DFT results

## Ti4Cu (#87)
AM05 results
density of states within about 0.2 eV of the Fermi energy: 1.564 states/eV per atom